Computed values

Crystal  Symmetry  Method  Electronic DOS in a window of about ±0.4 eV centered on the Fermi energy [states/eV per atom]
CoNiSi₄  #12  PBE  0.196